{"formula": "PdAuGa2", "sg": "No. 12", "xc": "r2SCAN", "partial DOS of Pd 4d states at EF per eV and Pd atom": 0.24, "partial DOS of Au 5d states at EF per eV and Au atom": 0.12, "partial DOS of Ga 4s states at EF per eV and Ga atom": 0.082, "partial DOS of Ga 4p states at EF per eV and Ga atom": 0.42}
{"formula": "BiCuPdS3", "sg": "No. 19", "xc": "r2SCAN shifted to the HSE06 gap", "calculated absorption onset energy minus bandgap [eV]": 0.13, "photon energy at which the direct absorption coefficient reaches 10 μm⁻¹ [eV]": 1.60, "direct-transition absorption coefficient α(589 nm) [per μm]": 42, "η_max of an ideal 0.5 μm thick solar cell (direct transitions only) [%]": 29.8}
{"formula": "1T'-TaTe2", "xc": "r2SCAN+rVV10", "remark": "metallic, and in good metals electrons carry most of the heat", "B/G ratio": 1.56, "speed of longitudinal sound waves [km s⁻¹]": 2.89, "shear wave velocity [km s⁻¹]": 1.70, "Debye velocity [km s⁻¹]": 1.88, "characteristic Debye temperature Θ [K]": 188, "minimum lattice thermal conductivity [W/m·K]": 0.39}
{"formula": "Pb2Ti3O8", "sg": "No. 12", "xc": "r2SCAN+rVV10 shifted to the HSE06 gap", "long-wavelength refractive index": 2.32, "high-frequency dielectric constant ε∞": 5.40, "refractive index at 589 nm": 2.43, "long-wavelength birefringence": 0.069, "birefringence Δn at 589 nm": 0.077, "Abbe number Vd": 16}
{"formula": "Y4Nb2Sn3C3", "sg": "No. 15", "case": "Mössbauer hyperfine parameters of 119Sn", "xc": "r2SCAN", "mean IS (vs. CaSnO3 or SnO2) [mm/s]": 2.10}
{"formula": "TiFeNi14", "sg": "No. 123", "xc": "r2SCAN", "resistivity–mean free path product along the worst axis [×10⁻¹⁶ Ω m²]": 13.3, "spin polarization of the current [%]": 40}
{"formula": "ScRuSn2", "sg": "No. 139", "xc": "r2SCAN", "bare conduction-electron plasma energy Ep [eV]": 4.98, "minimum unscreened ħω_p over polarizations [eV]": 4.87, "lowest plasmon energy [eV]": 14.74, "Q_LSP (−ε′/ε″) at 633 nm": 0.17, "fraction of incident sunlight absorbed by an opaque specimen [%]": 35, "VLT (10 nm film) [%]": 18}
{"formula": "Sr2Ga3Ge4", "sg": "No. 64", "xc": "r2SCAN", "bare conduction-electron plasma energy Ep [eV]": 3.92, "minimum unscreened ħω_p over polarizations [eV]": 2.53, "lowest plasmon energy [eV]": 13.65, "Q_LSP (−ε′/ε″) at 633 nm": 0.31, "fraction of incident sunlight absorbed by an opaque specimen [%]": 34, "VLT (10 nm film) [%]": 18}